Calculated properties

formula & symmetry & system & functional & remark & result \\
\hline
AsP & P3m1 & sheet, 4 layers & HISS & doubtful: this k-mesh is coarse for a metal & conduction band minimum below the vacuum level 5.5 eV \\
SnGeIn$_4$Te$_8$ & P2/m & - & r2SCAN+rVV10 & - & calculated density 6.418 g/cm^3; mean nearest-neighbour distance 2.924 Å; a-axis lattice constant 7.387 Å; unit-cell parameter b 4.297 Å; unit cell dimension c 13.85 Å; conventional-cell β 100.4 ° \\